First-principles data

We ran DFT-HSE06 on Y5Sc3As2P6 in R-3m and found that its mixing enthalpy with respect to R-3m Y5Sc3As8 and R-3m Y5Sc3P8 is 3.035 meV per atom.

We ran N12-SX on Sc3Y5As4P4 in #12 and found that its mixing enthalpy with respect to R-3m Y5Sc3As8 and R-3m Y5Sc3P8 is 8.375 meV per atom.